DFT results

LDA on r2SCAN+rVV10 geometries gives an isolated slab with 6 metal-atom layers built from bulk P21/c ZrO<sub>2</sub> in the (001) orientation (with 1 adsorbed H<sub>2</sub>O per face in a 27 Å² surface unit cell) (remark: the same calculation in r2SCAN+rVV10 missed its lab check) a γ<sub>surf</sub> (mean of both faces, relative to the crystal and free H2O at 0 K) of 0.36 J/m² and an adsorption energy per H<sub>2</sub>O relative to the bare film (negative if favorable) of -2.485 eV. PBEsol on r2SCAN+rVV10 geometries predicts that a vacuum-separated Hf<sub>0.5</sub>Zr<sub>0.5</sub>O<sub>2</sub> (100) slab containing 5 cation planes and constructed from the non-centrosymmetric orthorhombic structure (space group Pca2_1) (polar axis: c, ordering: alternate Hf and Zr planes, adsorbates: none) (remark: not checked against measurements) has a γ<sub>surf</sub> (mean of both faces) of 1.53 J/m², an energy measured from that of the bulk P21/c monoclinic structure of 542.6 meV per cation, a bulk energy difference ΔE, parent phase minus monoclinic (P21/c) phase of 55.2 meV per cation and a vacuum level of the positively polarized surface relative to the negatively polarized surface of -0.12 eV. r2SCAN+rVV10//rev-vdW-DF2 predicts that a (213)-oriented surface of WSi<sub>2</sub> in I4/mmm (axes: 3.2 × 3.2 × 7.9 Å) (remark: not checked against measurements) has a γ<sub>surf</sub> of 2.97 J/m². r2SCAN on r2SCAN+rVV10 geometries gives a free-standing (110) film of 16 cation layers cut from polar orthorhombic (Pca21) HfO2 (polar axis c, bare) (remark: not checked against measurements) a γ<sub>surf</sub> (mean of both faces) of 1.83 J/m², an energy measured from that of the bulk P21/c monoclinic structure of 321.5 meV per cation, a bulk energy difference ΔE, parent phase minus monoclinic (P21/c) phase of 61.7 meV per cation and a magnitude of the vacuum-level offset between the two faces of 0.01 eV. one-shot HSE06 on r2SCAN+rVV10 orbitals and geometries gives a substrate-free film of 7 cation planes cut parallel to (110) from a halite-type AlN crystal (Fm-3m) (no adsorbates) (remark: not checked against measurements) a γ<sub>surf</sub> (mean of both faces) of 3.54 J/m², an energy above the bulk wurtzite phase (P63mc) of 1040.4 meV per cation and an energy of the crystal that it was cut from relative to the bulk wurtzite (P63mc) phase of 314.4 meV per cation. PBEsol on r2SCAN+rVV10 geometries predicts that a free-standing (110) film of 10 cation layers cut from rock salt (Fm-3m) MgO (2×2 cell, with 3 H2O taken up on each face per 50 Å² cell) (remark: the same calculation in r2SCAN+rVV10 missed its lab check) has a γ<sub>surf</sub> (mean of both faces, relative to the crystal and free H2O at 0 K) of 0.25 J/m² and an adsorption energy per H<sub>2</sub>O relative to the bare film (negative if favorable) of -2.182 eV. rev-vdW-DF2 predicts that a (100)-oriented surface of AlPd in P2<sub>1</sub>3 (outer planes as cut: AlPd/AlPd/Al/Pd at depths of 0.0/1.5/2.4/2.5 Å) (remark: not checked against measurements) has a γ<sub>surf</sub> of 2.09 J/m². r2SCAN on r2SCAN+rVV10 geometries gives a free-standing (100) film of 8 cation layers cut from body-centred tetragonal (P42/mnm) GaN (indexed on a 5.5 × 5.5 × 3.2 Å cell, bare) (remark: not checked against measurements) a γ<sub>surf</sub> (mean of both faces) of 1.29 J/m², an energy above the bulk wurtzite phase (P63mc) of 289.0 meV per cation, an energy of the crystal that it was cut from relative to the bulk wurtzite (P63mc) phase of 112.8 meV per cation and a magnitude of the vacuum-level offset between the two faces of 0.00 eV. one-shot HSE06 on r2SCAN+rVV10 orbitals and geometries predicts that a free-standing (100) film of 6 cation layers cut from β (C2/m) Ga2O3 (indexed on a 12.2 × 3.0 × 5.8 Å cell, at -2% biaxial strain, bare) (remark: not checked against measurements) has a γ<sub>surf</sub> (mean of both faces, relative to the equally strained crystal) of 0.46 J/m², an energy relative to the bulk β (C2/m) phase without strain of 98.9 meV per cation and an energy of the equally strained crystal that it was cut from relative to the bulk β (C2/m) phase without strain of 17.8 meV per cation. DFT (PBEsol) predicts that a (110)-oriented surface of NiSi<sub>2</sub> (fluorite structure, unreconstructed, terrace ending in a whole Si-Ni-Si layer, vicinal to (111), second lowest-energy edge termination in PBEsol at midway chemical potentials, whose least coordinated atom is Ni with 4 neighbours, with 1 fewer Si atom per period than the crystal and its terraces would have) (remark: not checked against measurements) has a γ<sub>surf</sub> (chemical potentials midway between the pure elements' limits) of 2.05 J/m². HSE06 on r2SCAN+rVV10 geometries gives a free-standing brookite TiO<sub>2</sub>(100) slab with 6 cation layers (9.2 × 5.4 × 5.1 Å cell setting, each surface with 1 × (2 N in place of 3 O) per 28 Å² cell) (remark: not checked against measurements) a γ<sub>surf</sub> (mean of both faces, relative to the crystal and free NH3 and H2O at 0 K) of 3.55 J/m², a ΔE<sub>rxn</sub> for the bare film reacting with NH<sub>3</sub> to release H<sub>2</sub>O, per 3 O exchanged for 2 N (negative = exothermic) of 4.462 eV, a magnitude of the vacuum-level offset between the two faces of 0.00 eV and an ionisation energy change ΔIE from the bare film (bulk band-edge reference, two-face average) of -1.41 eV. RPBE//rev-vdW-DF2 gives a (201)-oriented surface of NiSi in Pnma (outer planes as cut: Si/Ni/Si/Ni at depths of 0.0/0.4/0.5/0.6 Å, axes: 5.2 × 3.4 × 5.6 Å) (remark: not checked against measurements) a γ<sub>surf</sub> of 1.91 J/m².